Computed values

compound & symmetry & theory & result \\
\hline
Ir₆MnRe & P4/mmm & r2SCAN meta-GGA & magnetization M 0.0 μ_B/atom \\
HgMgSi₂P₄ & I4̄ & r2SCAN meta-GGA & crystal density 4.01 g/cc; energy relative to competing phases -5 meV atom⁻¹; cohesion energy 3.46 eV per atom \\
Nb₂ZrC₂ & Immm & PBEsol+DMFT at 600 K with a fixed double counting & magnetic-ion contribution to the states at the poorer edge of the DMFT gap (0 if there is no gap or a wide band sets it) 0.00 % \\
(101)-oriented La₅Ge₆ surface & Cmmm & r2SCAN meta-GGA & work function Φ 3.2 eV \\